When BH2OC(CH3)(CHC(CH3)(O))* → acac* + BH2* on Co(0001) (acac: acetylacetonate) is calculated with harmonic transition-state theory on RPBE//rev-vdW-DF2 (remark: the reactant is unbound in this method, so this means little), the log10 k_fwd (s⁻¹) at 200 °C is 5.3, the log10 k_fwd (s⁻¹) at 300 °C is 6.7 and the log10 k_fwd (s⁻¹) at 400 °C is 7.7.
When Be at the In position in zinc blende indium arsenide (defect charge -1, concentration 1e20 cm⁻³, carrier-phonon scattering not included) is calculated with r2SCAN + T-matrix and Boltzmann transport (remark: this method missed its lab check on dopants that give free carriers; the defect's scattering is probably a little low; the host's gap nearly or wholly closes in this functional), the average inverse relaxation time for phonon-defect scattering at 0.5 THz (force-constant change ΔK only) is 0.029 ns⁻¹, the average inverse relaxation time for phonon-defect scattering at 1 THz (force-constant change ΔK only) is 1.0 ns⁻¹, the average inverse relaxation time for phonon-defect scattering at 1.5 THz (force-constant change ΔK only) is 18 ns⁻¹ and the average inverse relaxation time for phonon-defect scattering at 2 THz (force-constant change ΔK only) is 45 ns⁻¹.
We ran LAK on r2SCAN geometries on an O atom (neighbours Zn at 1.94 Å (which has 5 O), Zn at 2.01 Å (4 O), In at 2.13 Å (5 O), Zn at 2.14 Å (4 O); 2.44 Å from the defect) at interstitial H (charge -1; as H on metal; nearest metals Zn at 1.6 Å, Zn at 1.7 Å, Ga at 2.7 Å, In at 2.9 Å and In at 3.3 Å) in melt-quenched amorphous InGaZnO4 (quench rate 3 K/ps) (remark: such values missed their lab check; a learned potential made the glass; usually not the lowest form at this charge; the sign means little, as η is near 1) and found that its ¹⁷O quadrupolar coupling constant C_Q is -2.88 MHz and its EFG asymmetry parameter η is 0.93.
We ran r2SCAN + Boltzmann transport with a constant mean free path on HfVSi (space group P4/nmm) (r2SCAN structure) (remark: not checked against measurements) and found that its transverse orbital magnetoresistance ratio averaged over three axes for field times mean free path of 100 T nm is 1.1 %, its transverse orbital magnetoresistance ratio averaged over three axes for field times mean free path of 1000 T nm is 27 %, its longitudinal orbital MR ratio [ρ(B) − ρ(0)]/ρ(0) at Bℓ = 100 T nm, three-axis mean is 0.27 % and its longitudinal orbital MR ratio [ρ(B) − ρ(0)]/ρ(0) at Bℓ = 1000 T nm, three-axis mean is 6.2 %.
When intact adsorbed BH3 on amorphous Al2O3 with 7.2 OH per nm² (coverage 0.90 per nm²) is calculated with r2SCAN on r2SCAN+rVV10 geometries (remark: one small patch, and a learned potential made the glass; the surface is metastable, as it has a lower form; a bond of the surface opens), the vacuum level (VL) shift due to the adsorbate, referenced to the adsorbate-free surface is 0.16 eV.
We ran r²SCAN on a freestanding 1.1-nm-thick (111)-oriented thin film of rhodium (space group Fm-3m) (5 atomic planes, ordered array of 8 N adatoms per nm² on the upper surface) (remark: magnetic here, unlike the bulk, perhaps spuriously; the adsorbed layer is unstable against desorbing as molecules) and found that its N height above the topmost atom of the film is 1.07 angstrom and its d_min(N_ads–Rh) is 1.84 angstrom.
When polar orthorhombic Hf0.5Zr0.5O2 (space group 29) with a cation-site Ge fraction of 6.25% ((111) thin film under -1% biaxial strain, one quasirandom Hf15Zr15Ge2O64 supercell) is calculated with r2SCAN+rVV10, the V per cation is 33.03 Å³, the mean polar displacement of the anions from their fluorite sites is 0.250 angstrom and the in-plane film stress, averaged over the two in-plane directions (tensile > 0) is -4.2 GPa.
When the twin boundary on (21-33) in AlB2-type TiB2 is calculated with GGA-PBEsol (remark: not checked against measurements), the work of separation is 3.67 J m-2.
We ran r²SCAN on Au-site V at the energy barrier top for 1/6[11-2] shear on (111) in gold (space group Fm-3m) and found that its Bader charge of V at the site nearest the fault plane is 1.26 e, its dNN(V), site closest to fault plane is 2.822 angstrom, its Q_Bader(V), far from the fault is 1.26 e, its distance between V and its closest neighboring atom, far from the fault is 2.877 angstrom and its ΔV_rel at a site remote from the fault plane is -1.8 Å³.
When polar orthorhombic (Pca21) HfO2 with Si on 6.25% of the cation sites ((001) film at -1% biaxial strain, one quasi-random Hf30Si2O64 cell) is calculated with GGA-PBEsol (remark: not checked against measurements), the direction-averaged clamped-strain static permittivity is 24.0, the low-frequency dielectric constant along the growth direction at constant strain is 26.9, the average high-frequency dielectric constant ε∞ is 5.05, the κ along the long axis a (static, fixed strain) is 19.1, the static dielectric tensor component ε22 at constant strain is 26.1 and the ε33^S (static, polar axis c) is 26.9.
When a Zn atom (bonded to 4 O; 3.71 Å from the defect) at interstitial H (charge -1; as a hydroxyl; nearest metals Zn at 2.2 Å, Zn at 2.4 Å, Zn at 2.4 Å, Zn at 2.4 Å and Zn at 2.4 Å) in amorphous oxide of In and Zn in the atomic ratio 1:3 is calculated with r²SCAN (remark: not checked against measurements; a learned potential made the glass; it may ionize in a larger cell; metals trap two of the electrons, and in HSE06 such forms are almost never as stable as charge +1; without the cell's charged background, about 0.2 eV higher per unit of positive charge; with the core hole its sign may differ), the initial-state Zn 1s core-level binding energy shift relative to the Zn average in the defect-free film is 0.09 eV and the Zn 1s binding energy shift without final-state effects, relative to the same atom in the absence of the defect is 0.16 eV.
When the reaction [C2H3O2]* + HfCpCl3 → Cl* + [C2H3O2]Hf(C5H5)Cl2 (HfCpCl3 = trichloro(cyclopentadienyl)hafnium) at a full inhibitor layer of acetic acid (bound by AcOH + OH* → C2H3O2* + H2O; 3.4 per nm²), less one molecule per cell, on amorphous SiO2 with 4.1 OH per nm² (1.45 nm² cell, gas at 10 Pa) is calculated with transition-state theory on r2SCAN+rVV10 (remark: not checked against measurements; an unconfirmed saddle; one patch of a glass that a learned potential made; the slab has a lower form; with estimated vibrations), the log10(ν / s⁻¹) of the reaction out of the adsorbed state at 250 °C is 13.1 and the lg(k/s⁻¹) for the reaction starting from the adsorbed state, 250 °C is 2.5.
When antipolar orthorhombic (Pbca) Hf0.5Zr0.5O2 doped with 3.12 cat.% Ca, charge-compensated by oxygen vacancies on 1.56% of the O sites (Zr16Hf15CaO63 SQS supercell, one configuration, matched to the polar phase's (111) plane at -1% biaxial strain, own lowest-energy orientation) is calculated with LDA (remark: not checked against measurements), the theoretical band-gap energy (counting any defect levels) is 3.78 eV.
We ran transition-state theory on HSE06-D3(BJ)//r2SCAN+rVV10 on the etch step CH3F(g) → CH3 (on 1 O) + F (on 1 Zr) (CH3F breaking its C-F bond) on clean (-111) facet of m-ZrO2 (1.33 nm² surface cell) (remark: not checked against measurements) and found that its log10 of the pseudo-first-order rate constant in s⁻¹ per free site, from the gas at 1 Torr and 25 °C is -16.1, its log10 of the pseudo-first-order rate constant in s⁻¹ per free site, from the gas at 1 Torr and 250 °C is -8.5, its log10 of the pseudo-first-order rate constant in s⁻¹ per free site, from the gas at 1 Torr and 600 °C is -4.2, its log10 of the rate coefficient in s⁻¹ for crossing the activation barrier from the adsorbed state, 25 °C is -15.7, its log10 of the rate coefficient in s⁻¹ for crossing the activation barrier from the adsorbed state, 250 °C is -3.8 and its log10 of the rate coefficient in s⁻¹ for crossing the activation barrier from the adsorbed state, 600 °C is 2.6.
We ran RPBE on rescaled r2SCAN geometries on the Ru_Cu–S_Cu defect pair in copper (space group Fm-3m) (separated by 2.30 Å, their lattice sites by 2.53 Å, 4 host atoms adjacent to both, 108-site supercell) (remark: the same calculation in r2SCAN missed its lab check on indium's pairs in Cu and Ag) and found that its Eb (positive if bound) is 0.203 eV.
When Gd-doped m-HfO2 (P21/c), 6.25 cat% Gd, with 1.56% compensating O vacancies (Hf30Gd2O63 SQS supercell, one configuration, matched to the polar phase's (111) plane at +3% biaxial strain, own lowest-energy orientation) is calculated with r²SCAN (remark: not checked against measurements; 4f levels left out), the theoretical band-gap energy (counting any defect levels) is 4.44 eV.